DFT results

According to HISS, near-interface Al_In in an a-Al2O3/a-In3GaZn2O8 stack (a-In3GaZn2O8 side, 6.6 Å from interface 1, site with 6 O nearest neighbors) (remark: one site in one model; shallow levels aren't counted) has a charge state stable throughout the band gap of amorphous In3GaZn2O8 of 0.00 e.
At the r²SCAN level, a Ga atom occupying a Si lattice site complexed with a C atom occupying an O lattice site in quartz (silicon dioxide) (P3_221) (most favourable atomic arrangement for each defect charge) (remark: not checked against measurements) shows a relaxation volume of the defect with charge 0 of 1.4 Å³.
According to DD-r2SCAN, a vacancy on the Ti sublattice in anatase titania (I4_1/amd) (total magnetization (μB): 2 for q = 0, 1 for q = -1, metastable minimum for q = 0) (remark: one charge is never the lowest (negative U); one vibration describes it poorly; from an extrapolated curve; such values missed their lab check) has a mean number of phonons emitted (Huang–Rhys factor) on relaxing in charge state 0 from the charge -1 geometry of 67.
According to DD-PBE0 on HSE06 geometries, F on O's site next to Ti on Hf's site in HfZrO4 (Pc) (polar orthorhombic phase, Hf and Zr in alternate (001) planes, charge -1, spin 1, on the O site with 2 Hf and 1 Zr at a mean 2.11 Å, about C1 symmetry, nucleus: O with 2 Zr at 2.09 to 2.21 Å, 1 Hf at 2.13 Å and 1 Ti at 2.22 Å, 2.22 Å from the atom with the most spin) has an a_iso(¹⁷O) of 1.07 MHz, an anisotropic part b of the ¹⁷O hyperfine interaction (A∥ = a_iso + 2b) of -0.95 MHz, a ¹⁷O nuclear quadrupole coupling e²Qq/h of -1.20 MHz and a Voronoi spin population of the atom of 0.038 electrons.
At the r2SCAN on HSE06 geometries level, an interstitial Ru atom in hexagonal gallium(III) nitride (q = +1, S = 1/2, approximate Cs symmetry) (remark: this charge is never the stable one) shows a total spin population on the Ga atoms of 0.06 electrons, a total spin population on the N atoms of 0.23 electrons and a total spin population on the Ru atoms of 0.71 electrons.
According to ωB97M-V/SMD//B3LYP-D4 with no outer waters, the aqueous conversion of [Ga(C5H8NO2)(H2O)4]²⁺ (octahedral, singlet, ligand bound by 1 amine N and 1 carboxyl O) to [Ga(C5H9NO2)(OH)(H2O)4]²⁺ (octahedral, singlet, ligand bound by 1 carboxyl O, protonated at amine N) (balanced by liquid water; ligand, in any protonation state: L-prolinate) (remark: not checked against measurements) has a standard Gibbs energy change at 25 °C of 4.6 kJ mol⁻¹.
At the LAK on r2SCAN geometries level, a Zn atom (neighbours O at 1.85, 1.95 and 2.01 Å; nearest metal In at 2.99 Å; 2.25 Å from the defect) at an O vacancy with one H 3.1 Å away (charge 0; as H on metal; the missing O was bonded to 1 In, 1 Ga and 1 Zn; the metals nearest to the vacant site are In at 1.7 Å, Zn at 2.2 Å, Zn at 3.2 Å, In at 3.4 Å and Ga at 3.4 Å) in low-density a-InGaZnO4 model with ρ = 4.75 g·cm⁻³ (remark: a learned potential made the glass; this form is never the stable one in HSE06) shows a s-projected atomic spin population (PAW sphere) of 0.001 electrons, a p-projected spin density integrated over the atomic PAW sphere of 0.003 electrons and a d-orbital spin population in the atom's PAW sphere of 0.006 electrons.
According to PBEsol on rescaled r2SCAN geometries, a free-standing 0.43 nm diameter [0001] nanowire of Cu2Al3 (P-3m1) (5 atoms per repeat, as Al3Cu2, 300 K, current along the wire) (remark: not checked against measurements) has a ballistic conductance at E − E_F = -0.2 eV of 1.02 G₀, a ballistic conductance at E − E_F = -0.1 eV of 1.49 G₀, a ballistic conductance at E − E_F = +0.1 eV of 1.98 G₀ and a ballistic conductance at E − E_F = +0.2 eV of 1.57 G₀.